Simulation summary

According to HSE06@PBE, A-type Y2O3 (11-20) (7.3 Å film) has a theoretical band gap of 4.21 eV. When bulk Y2O3 (Ia-3) is measured, the band gap is 5.6 eV (approximate).
According to DFT (PBEsol), the point defect Li_Ta^{0} (site 1 of 2) in KLiTa2O6 in R3, no. 146 (30-atom cell) has a total spin moment m_s of the cell of 4 μB and a largest local magnetic moment (spin contribution) of 0.824 μB.
At the DFT (PBE) level, KEuAu2Al2 in Cm shows a largest local magnetic moment (spin contribution) of 6.773 μB.
At the DFT (PBEsol) level, MnHgSeTe (11-20) in P3m1, no. 156 (4.4 Å film) (remark: not the ground state) shows a ⟨d_NN⟩ of 2.522 Å, a film thickness t from the outermost nuclear positions of 2.820 Å and a min. internuclear distance of 2.427 Å.